Calculated properties

N_O defect near the interface between amorphous HfO$_{2}$ and the amorphous InGa$_{3}$Zn$_{2}$O$_{8}$ beneath it, mixed Ga/In coordination (2 Ga, 1 In), 2.3 Å inside a-InGa$_{3}$Zn$_{2}$O$_{8}$ from interface 1
functional: HISS
remark: one site in one model; includes a wider rearrangement of the stack; not converged with the cell's size; its depth differs with its charge; the same calculation in HSE06 missed its lab check
thermodynamic transition level ε(+5/+4) relative to the valence band maximum of amorphous InGa$_{3}$Zn$_{2}$O$_{8}$: 1.36 eV

In_Al defect near the interface between amorphous Al$_{2}$O$_{3}$ and the amorphous InGa$_{3}$Zn$_{2}$O$_{8}$ beneath it, interface 2, depth 0.0 Å into a-InGa$_{3}$Zn$_{2}$O$_{8}$, 4 oxygen neighbors
functional: HSE06
remark: one site in one model; a metastable level; this method missed its lab check
thermodynamic transition level ε(+1/0) relative to the valence band maximum of amorphous InGa$_{3}$Zn$_{2}$O$_{8}$: 1.05 eV
(+1/0) charge transition level below the CBM of amorphous InGa$_{3}$Zn$_{2}$O$_{8}$: 1.81 eV
thermodynamic transition level ε(+1/0) relative to the valence band maximum of amorphous Al$_{2}$O$_{3}$: 0.67 eV
(+1/0) charge transition level below the CBM of amorphous Al$_{2}$O$_{3}$: 4.76 eV